Computed values

Within r2SCAN, Fe13Ga3 (Amm2) is found to have an elongation of the equilibrium crystal shape of 1.02, a particle flatness (Wulff model) of 1.02, a dominant facet family's share of the equilibrium crystal shape (ECS) area of 29 %, a Wulff-averaged surface energy of 2.112 J m⁻², a formation energy at a particle size of 5 nm of 0.118 eV per atom and a sphericity of the Wulff shape of 0.95. Within r2SCAN, hexagonal GaCuZr (P6₃/mmc, No. 194) is found to have an elongation of the equilibrium crystal shape of 1, a particle flatness (Wulff model) of 1.303, a Wulff-averaged surface energy of 1.66 J m⁻², a formation energy at a particle size of 5 nm of -0.266 eV per atom and a sphericity of the Wulff shape of 0.93. ScHf5N3 (C2/m) was studied in r2SCAN, where its elongation of the equilibrium crystal shape equals 1.02, its particle flatness (Wulff model) equals 1.03, its Wulff-averaged surface energy equals 2.11 J m⁻², its formation energy at a particle size of 5 nm equals -1.088 eV per atom and its sphericity of the Wulff shape equals 0.94. Within r2SCAN, Y5Si4 (Pnma) is found to have an elongation of the equilibrium crystal shape of 1.06, a particle flatness (Wulff model) of 1.06, a dominant facet family's share of the equilibrium crystal shape (ECS) area of 26 %, a Wulff-averaged surface energy of 1.19 J m⁻², a formation energy at a particle size of 5 nm of -0.619 eV per atom and a sphericity of the Wulff shape of 0.96. tetragonal BeZnSe₂ (I-42d, No. 122) was studied in r2SCAN+rVV10, where its elongation of the equilibrium crystal shape equals 1, its particle flatness (Wulff model) equals 1.01, its dominant facet family's share of the equilibrium crystal shape (ECS) area equals 67 %, its Wulff-averaged surface energy equals 0.62 J m⁻², its formation energy at a particle size of 5 nm equals -0.777 eV per atom and its sphericity of the Wulff shape equals 0.90. Within r2SCAN+rVV10, orthorhombic InAuSr (Pnma, No. 62) is found to have an elongation of the equilibrium crystal shape of 1.08, a particle flatness (Wulff model) of 1.1, a dominant facet family's share of the equilibrium crystal shape (ECS) area of 34 %, a Wulff-averaged surface energy of 0.85 J m⁻², a formation energy at a particle size of 5 nm of -0.560 eV per atom and a sphericity of the Wulff shape of 0.95. Ba3Sc2F12 (P4/mbm) was studied in r2SCAN+rVV10, where its elongation of the equilibrium crystal shape equals 1, its particle flatness (Wulff model) equals 1.1, its dominant facet family's share of the equilibrium crystal shape (ECS) area equals 74 %, its Wulff-averaged surface energy equals 0.62 J m⁻², its formation energy at a particle size of 5 nm equals -4.254 eV per atom and its sphericity of the Wulff shape equals 0.89. Within r2SCAN, MgRu2O6 (P-31m) is found to have an elongation of the equilibrium crystal shape of 1. orthorhombic Co₂Y₅Te₂ (Cmcm, No. 63) was studied in r2SCAN, where its elongation of the equilibrium crystal shape equals 1.31, its particle flatness (Wulff model) equals 1.32, its dominant facet family's share of the equilibrium crystal shape (ECS) area equals 39 %, its Wulff-averaged surface energy equals 0.757 J m⁻², its formation energy at a particle size of 5 nm equals -0.613 eV per atom and its sphericity of the Wulff shape equals 0.86. Within r2SCAN+rVV10, orthorhombic Y₃LaSb₄ (Cmmm, No. 65) is found to have an elongation of the equilibrium crystal shape of 1.02, a particle flatness (Wulff model) of 1.001, a dominant facet family's share of the equilibrium crystal shape (ECS) area of 67 %, a Wulff-averaged surface energy of 0.72 J m⁻², a formation energy at a particle size of 5 nm of -1.216 eV per atom and a sphericity of the Wulff shape of 0.81. Within r2SCAN+rVV10, monoclinic InIrBa₃ (P2₁/c, No. 14) (remark: with most of the surface rearranged) is found to have an elongation of the equilibrium crystal shape of 1.16, a particle flatness (Wulff model) of 1.018, a dominant facet family's share of the equilibrium crystal shape (ECS) area of 36 %, a Wulff-averaged surface energy of 0.50 J m⁻², a formation energy at a particle size of 5 nm of -0.163 eV per atom and a sphericity of the Wulff shape of 0.91. rhombohedral ZrHf₃C₂ (R-3m, No. 166) was studied in r2SCAN+rVV10, where its elongation of the equilibrium crystal shape equals 1, its particle flatness (Wulff model) equals 1.28, its Wulff-averaged surface energy equals 2.25 J m⁻² and its formation energy at a particle size of 5 nm equals -0.436 eV per atom.